First-principles data

At the transition-state theory on optB88-vdW//r2SCAN+rVV10 level, tetrakis(dimethylamido)molybdenum adsorbed on methylated amorphous SiO2 (a model of SiOCH), with 2.8 Si-CH3 and 1.4 OH per nm² (1.45 nm² cell, gas at 10 Pa) (remark: not checked against measurements; one patch of a glass that a learned potential made; the slab may have a lower form) shows a log10 of the equilibrium fractional coverage by the intact molecule at 250 °C, ignoring reactions of -4.2.
At the transition-state theory on optB88-vdW//r2SCAN+rVV10 level, MoCl5 adsorbed on a full inhibitor layer of N,N-dimethylaniline (bound by PhNMe2 → C8H10N* + ½ H2; 2.0 per nm²), less one molecule per cell, on clean W(110) (1.48 nm² surface unit cell, gas-phase pressure of 10 Pa) (remark: not checked against measurements; with estimated vibrations) shows a log10 of the equilibrium fractional coverage by the intact molecule at 400 °C, ignoring reactions of 0.0.
According to transition-state theory on ωB97M-V//r2SCAN+rVV10, trichloro(propyl)silane adsorbed on amorphous Al2O3 with 7.2 OH/nm² (1.11 nm² surface unit cell, gas-phase pressure of 10 Pa) (remark: not checked against measurements; includes a surface proton's move; one patch of a glass that a learned potential made; the slab has a lower form) has a log10 of the equilibrium fractional coverage by the intact molecule at 250 °C, ignoring reactions of -5.5.
According to transition-state theory on rev-vdW-DF2//r2SCAN+rVV10, MoO2Br2 adsorbed on clean Ru(0001) (1.01 nm² surface unit cell, gas-phase pressure of 10 Pa) (remark: this method missed its lab check on desorption; the adsorbed molecule has a nearly broken bond) has a log10 of the equilibrium fractional coverage by the intact molecule at 250 °C, ignoring reactions of 0.0.